TiVS3 (space group P21/m) / DFT (r2SCAN) / shear modulus 47 GPa / Young's modulus 115 GPa
CaAuGa (space group #62) / r2SCAN+rVV10 / shear modulus 31 GPa / Young's modulus 82 GPa
Nb4SiC3 MAX phase / DFT (r2SCAN) / shear modulus 136 GPa / Young's modulus 345 GPa
BaGa4O7 (space group #15) / DFT (r2SCAN) / shear modulus 37 GPa / Young's modulus 99 GPa
CsDy2Cl7 (space group #62) / r2SCAN+rVV10 / shear modulus 10 GPa / Young's modulus 27 GPa
CuGa2AsS2 (space group I-4m2) / DFT (r2SCAN) / shear modulus 41 GPa / Young's modulus 105 GPa
Rb17Fe5O16 (space group #8) / r2SCAN+U / shear modulus 19 GPa / Young's modulus 50 GPa
La6FeSn2 (space group P-62m) / DFT (r2SCAN) / shear modulus 26 GPa / Young's modulus 66 GPa
Cd4Te2SeS (space group I-4) / r2SCAN+rVV10 / shear modulus 14 GPa / Young's modulus 40 GPa
YSc3S6 (space group #148) / r2SCAN+rVV10 / shear modulus 28 GPa / Young's modulus 75 GPa
SrCaTi2Ge2O10 (space group #4) / DFT (r2SCAN) / shear modulus 49 GPa / Young's modulus 130 GPa
GdPt3Si (space group #99) / r2SCAN+rVV10 / shear modulus 75 GPa / Young's modulus 197 GPa
1T'-MoTe2 / r2SCAN+rVV10 / shear modulus 17 GPa / Young's modulus 45 GPa
Bi2FeGaO6 (space group #1) / r2SCAN+U / shear modulus 38 GPa / Young's modulus 100 GPa
Y3WO7 (space group Cmcm) / r2SCAN+U / shear modulus 69 GPa / Young's modulus 183 GPa
CuAl3As2Te2 (space group #115) / r2SCAN+rVV10 / shear modulus 34 GPa / Young's modulus 87 GPa